Formula  Space group  System  Method  Remark  Result
fcc calcium  Fm$\bar{3}$m, no. 225  +3% uniaxial strain along [111], other dimensions held  r2SCAN  -  in-plane ρλ product 12.38 10⁻¹⁶ Ω m²; ρλ product along [001] 14.11 10⁻¹⁶ Ω m²; strain energy per atom 4.310 meV/atom; uniaxial tensile stress (negative in compression) 1.119 GPa
CuAg2  Fmmm  -  r2SCAN  doubtful: the cells may differ in a second way, such as a distortion that only some of them made, so their differences needn't come from the stated change  cell volume per atom 15.4 Å^3/atom
Tl$_2$ZnSiTe$_4$  I$\bar{4}$2m, no. 121  -  vdW-DF-cx  -  cell volume per atom 29.5 Å^3/atom
NaLiZrSe$_3$  C2/m, no. 12  -1.6% biaxial strain in the (001) plane  PET-MAD-S 1.6 (machine-learned potential)  -  strain energy per atom 3.219 meV/atom; average of the two in-plane principal stresses (tension taken as positive) -1.476 GPa